DFT results

| compound | space group | case | theory | remark | result |
|---|---|---|---|---|---|
| chlorine-passivated Si0.5Ge0.5(100)-(2×1) surface with a single Cl on every dimer atom | - | reaction PCl3 → PCl2* + Cl* (opening one of the surface's Si-Ge bonds), 1.22 nm² periodic slab model | HSE06-D3(BJ)//r2SCAN+rVV10 | not checked against measurements; one random arrangement of the alloy | reaction energy (from the separated reactants to the adsorbed products) 0.63 eV |
| low-density a-InGaZnO4 (ρ = 4.75 g/cm³) | - | O atom (bonded to 1 In and 2 Ga; 2.93 Å from the defect) at an O vacancy holding one H (charge +1; as H on metal; the missing O was bonded to 1 In, 2 Ga and 1 Zn; nearest metals Ga at 1.9 Å, Ga at 2.2 Å, In at 2.3 Å, Zn at 2.5 Å and Ga at 3.0 Å) | LAK on r2SCAN geometries | such values missed their lab check; a learned potential made the glass | quadrupole coupling C_Q of ¹⁷O 5.41 MHz |
| cubic Al1 Ir1 | #221 | substrate-free layer, 1.12 nm thick, parallel to the (111) plane, 13-atomic-layer slab with two Al-terminated surfaces | RPBE on rescaled r2SCAN geometries | this method missed its lab check on elements' work functions | work function 4.58 eV |
| gas-phase reaction POCl3 → PCl3 + O | - | - | ωB97M(2)//PBE0-D3(BJ) | not checked against measurements | bond dissociation enthalpy at 298 K 511.8 kJ/mol |
| CH3 adsorbed on the Ni (111) facet | - | - | detailed balance with unit sticking on RPBE//rev-vdW-DF2 | the same calculation in rev-vdW-DF2 missed its lab check on binding energies | log10 of the desorption rate constant in s⁻¹ (200 °C) 1.4; log10 of the desorption rate constant in s⁻¹ (300 °C) 4.0; log10 of the desorption rate constant in s⁻¹ (400 °C) 5.8 |
| GaAs (F-43m) with Ge on 3.7% of the Ga sites (8.1×10²⁰ cm⁻³) | - | periodic array of neutral dopants, at the undoped r2SCAN lattice, site symmetry -43m | r²SCAN | not checked against measurements | mean nearest-neighbor distance of Ge 2.495 Å; displacement of Ge from the lattice site 0.00 Å; mean nearest-neighbor distance of the replaced atom in the undoped host 2.454 Å |
| non-crystalline HfO2 with 6.7 surface OH groups per square nanometer | - | HfI4 adsorbed on a full inhibitor layer of butanethiol (bound by BuSH + OH* → C4H9S* + H2O; 3.3 per nm²), less one molecule per cell,, at a gas pressure of 10 Pa, in a 1.19 nm² simulation cell | transition-state theory on rev-vdW-DF2//r2SCAN+rVV10 | not checked against measurements; one patch of a glass that a learned potential made; with estimated vibrations | log10 of the equilibrium fractional coverage by the intact molecule, ignoring reactions (250 °C) -2.1 |
| O vacancy with added H near the amorphous Al2O3/amorphous InGaZnO4 interface | - | d_int = 1.2 Å (in a-Al2O3, from interface #1) | HSE | one site in one model; includes a wider rearrangement of the stack; the passivant doesn't stay bonded at the defect; not checked against measurements | binding energy (positive if bound) relative to a free H atom (charge +1 before and after) 3.62 eV |